First-principles data

DFT (PBEsol) predicts that Zr4PtCu in I422 has an electron-phonon resistivity at 300 K of 62.7 μΩ·cm. r2SCAN meta-GGA predicts that RhPtCu4 in P4/mmm has an electron-phonon resistivity at 300 K of 8.2 μΩ·cm.